- MnPtAl2 (P4/mmm): r2SCAN meta-GGA ΔH_f -0.66 eV atom⁻¹